Calculated properties

Task: estimate the r2SCAN+U result for Mn3OF8 in P-1.
Answer: distance to the convex hull 55 meV per atom and ρ 3.90 g/cm^3

Task: estimate the r2SCAN result for MgAg4Au4 in I4/mmm (remark: metallic, and in good metals electrons carry most of the heat).
Answer: K/G 4.14, longitudinal sound velocity v_L 3.43 km s⁻¹, v_t 1.46 km s⁻¹, average sound velocity 1.65 km s⁻¹, Debye temperature θ_D 190 K and amorphous limit of the lattice thermal conductivity 0.53 W/m-K